wurtzite aluminum nitride, yttrium on the aluminum site neighboring calcium on the aluminum site, charge +1, spin 1, about Cs symmetry, nucleus: Al with 4 N at 1.85 to 1.95 Å, 1.95 Å from the atom with the most spin, mean of 2 alike; HSE (remark: the isotropic part lacks core polarization); smallest-magnitude principal value of the ²⁷Al hyperfine tensor: -9.61 MHz; aluminum-27 A-tensor principal value ranked second by magnitude: -10.8 MHz; largest-magnitude principal value of the ²⁷Al hyperfine tensor: -11.2 MHz